Simulation summary

Q: What does r2SCAN+rVV10 give for RbBiTe2 (#166)?
A: The cv at 298 K is 0.179 J/g·K.

Task: estimate the r2SCAN+U result for CoTiF6 (#148).
Answer: cv at 298 K 0.743 J/g·K